Computed values

| crystal | system | method | average Bader charge of Ni [e] | average Bader charge of Zr [e] | average Bader charge of O [e] |
|---|---|---|---|---|---|
| polar orthorhombic ZrO2 (space group 29) with cation-site Ni at 3.12% and compensating O vacancies on 1.56% of the O sublattice | stress-free, Zr31NiO63 SQS supercell, one configuration | r2SCAN+rVV10 | 1.28 | 2.69 | -1.34 |